Simulation summary

| compound | space group | case | functional | remark | result |
|---|---|---|---|---|---|
| Al3In2GaSe6 | Cm | - | r2SCAN+D3(BJ) | - | hole mass (harmonic mean over directions) 0.391 m_e; energy of mixing from In5GaSe6 and Al5GaSe6 in the Cm structure -13.88 meV/atom |
| hexagonal Al3PAs2 | P6_3mc | - | r2SCAN+D3(BJ) | - | hole mass (harmonic mean over directions) 0.363 m_e |
| tetragonal BaCaZnN2 | I4mm | - | r2SCAN | doubtful | hole mass (harmonic mean over directions) 0.863 m_e |
| trigonal SnO2 | P-3m1 | nanosheet, 1 layer | r2SCAN+D3(BJ) | doubtful | hole mass (harmonic mean over directions) 3.449 m_e |
| monoclinic K4Pd2Te3Se | Cm | - | SCAN+rVV10 | doubtful | hole mass (harmonic mean over directions) 1.621 m_e |
| tetragonal AgZn2TlS4 | I-42m | - | HSE06 | - | hole mass (harmonic mean over directions) 0.351 m_e |
| rhombohedral Al2SnBr6 | R3 | - | r2SCAN+D3(BJ) | - | hole mass (harmonic mean over directions) 1.108 m_e |
| monoclinic ZrSnS4 | C2/m | - | r2SCAN+D3(BJ) | doubtful: differences from other cells or methods may come from unequal k-meshes, smearings or other settings | hole mass (harmonic mean over directions) 0.773 m_e |
| monoclinic TiSn3S8 | P2/m | nanosheet, 2 layers | r2SCAN+D3(BJ) | - | hole mass (harmonic mean over directions) 0.360 m_e |
| HfNAt | Pmmn | sheet, 1 layer | HSE06+D3 | doubtful | hole mass (harmonic mean over directions) 0.240 m_e |
| orthorhombic Fr2MgS2 | Ibam | - | r2SCAN | - | hole mass (harmonic mean over directions) 1.553 m_e |
| monoclinic Pt2IBr2Cl3 | Cc | - | PBEsol | doubtful | hole mass (harmonic mean over directions) 4.820 m_e |